MgAl2Se2S2 (space group R-3m, No. 166)
functional: r²SCAN+rVV10
volume: 22.4 Å³ per atom